DFT results

1. 6H-perovskite Ba3O9Os2Zn: HSE06 calculated least direct gap 2.54 eV
2. monoclinic BaCsSe4V (space group P21/m, No. 11): HSE06 calculated least direct gap 2.03 eV, calculated band gap with spin-orbit coupling 1.89 eV